- tetragonal CuAgZn₂ [P4/mmm, #123], (103) slab: r²SCAN E_surf 1.18 J/m²
- chalcopyrite CuGaS₂, (102) slab: r2SCAN+rVV10 E_surf 0.77 J/m²
- orthorhombic VO [Pmmn, #59], (201) slab: r²SCAN E_surf 1.88 J/m²
- La3ScO6 [R-3], (21-34) surface: r2SCAN+rVV10 E_surf 1.11 J/m²
- cubic Zr₉Co₇In₁₄ [Fm-3m, #225], (100) slab: r²SCAN (remark: perhaps lowered by a distortion) E_surf 1.40 J/m²
- La2RhBr2 [P-3m1], (0001) surface: r2SCAN+D4 E_surf 0.08 J/m²
- CaGeO₃ garnet, (110) slab: r²SCAN E_surf 1.47 J/m²
- MgZn4Se5 [P3m1], (10-11) surface: r²SCAN E_surf 0.49 J/m²
- orthorhombic SrNb₈O₁₄ [Pbam, #55], (111) slab: r²SCAN (remark: may be polar) E_surf 1.51 J/m²
- trigonal Sr₅Nb₄O₁₅ [P-3m1, #164], (10-13) slab: r²SCAN E_surf 1.02 J/m²
- monoclinic Cu₂ZnSiSe₃S [Cm, #8], (010) slab: r2SCAN+rVV10 E_surf 0.72 J/m²
- tetragonal LaInO [P4/nmm, #129], (102) slab: r²SCAN E_surf 0.64 J/m²